Simulation summary

r²SCAN+rVV10 run on Cu(111) (clean surface), surface Cu atom (bonded to H and 9 Cu, and to Si of the adsorbate; 0.1 Å above the adsorbate-free surface's top heavy atom) beside the adsorbed product of the step SiH3* → SiH2* + H* (earlier: SiH4 dissociates at its bond to H), adsorbate coverage of 1.14 per nm² (remark: the product may have lower forms) finished: bond length d(Cu-H) = 1.71 Å, Cu-Cu bond length (min) = 2.48 Å, largest bond length d(Cu–Cu) = 2.66 Å, Cu–Si bond length to the adsorbate = 2.31 Å